First-principles data

compound  space group  system  theory  result
CuPN2  P41  no spin  DFT-PBE  volume per atom 11.2 Å^3/atom
Rb2PoF6  Fm-3m  -  PBE0  total magnetic moment per atom 0.00 μB per atom
triclinic NbIBr3  P-1  -  DFT-r2SCAN  theoretical density 4.60 g/cm3; signed distance to the hull of all other phases (positive above) 23 meV per atom; cohesive energy Ec 3.27 eV/atom
orthorhombic Fr2CoO3  Cmcm  -  r2SCAN+U  total magnetic moment per atom 0.00 μB per atom
trigonal NiPtAl3  P-3m1  -  a learned potential, quasi-harmonic to first order, on a structure that the potential relaxed and DFT didn't  MLIP-predicted c-axis CTE at 300 K 7.6 ×10⁻⁶ K⁻¹
Zn4Ni3Co2Se9  C2  -  DFT-r2SCAN  formation energy per atom -0.50 eV/atom
trigonal TlNb2CTe2  P-3m1  -  DFT-r2SCAN  volume per atom 21.6 Å^3/atom
monoclinic bismuth monobromide (BiBr)  C2/m  -  DFT-HSE06  computed smallest direct band-gap energy Eg,dir 1.26 eV
orthorhombic MnCoSi  Pnma  transition: Curie  DFT-PBE  energy of the spin-disordered state relative to the magnetically ordered state 65 meV per spin; ratio of spin-disordered to spin-ordered local moment magnitude 88 %; pressure change on spin disordering 0.0 GPa
orthorhombic Gd3B2N4  Immm  -  DFT-r2SCAN  largest atomic magnetic moment 6.96 Bohr magnetons; saturation magnetization 0.00 T; Fermi-level spin polarization magnitude 0.0 %; energetic preference for ferromagnetism over the lowest-lying alternative ordering -9 meV per magnetic atom
tetragonal HfTaRh2  I4/mmm  -  DFT-PBE  total magnetic moment per atom 0.00 μB per atom
BaSnS2  P21/c  -  r2SCAN+rVV10  energy to release solid elemental sulfur 1.23 eV per S atom; first-step mass loss due to S release 10.0 %